Simulation summary

Compound	Symmetry	Case	Method	Volume [Å³/atom]
SnSSe	Cm, monoclinic	biaxially strained by +1% in the (001) plane	PET-OMat-S+D3(BJ) (machine-learned potential)	24.6